First-principles data

ωB97X-D3(BJ) run on gaseous Mg(NEtMe)(OH), name: (ethylmethylamido)(hydroxo)magnesium finished: interatomic distance d(Mg-N) = 1.898 Å, interatomic distance d(Mg-O) = 1.767 Å, nitrogen–magnesium–oxygen angle = 177 degrees
PBE0-D3(BJ) run on gaseous Mg(nacnac)2, nacnac: N,N'-dimethyl-2,4-pentanediiminato finished: Mg-L bond length (L bound through N) = 2.027 Å, partial charge on the central Mg from IAO population analysis = 1.59 e, net Bader charge on the Mg center = 1.71 e
ωB97X-D3(BJ) run on gaseous Mg(NH2)(OiPr), name: amido(isopropoxo)magnesium finished: interatomic distance d(Mg-N) = 1.885 Å, interatomic distance d(Mg-O) = 1.768 Å, nitrogen–magnesium–oxygen angle = 179 degrees
PBE0-D3(BJ) run on gaseous Mg(NEt2)2 finished: Mg-L bond length (L bound through N) = 1.909 Å, partial charge on the central Mg from IAO population analysis = 1.58 e, net Bader charge on the Mg center = 1.68 e
DFT-r2SCAN run on cubic Cu (No. 225), pair of substitutional magnesium (replacing copper) and interstitial nitrogen atoms, supercell with 108 lattice sites finished: Mg–N interatomic distance (most energetically favourable geometry identified) = 2.00 Å